DFT results

[DFT (PBEsol)] titanium diffusion in the Ru lattice (remark: the same calculation in r2SCAN missed its lab check): migration barrier of the pair of substitutional Ti and a vacancy on Ru sites = 2.35 eV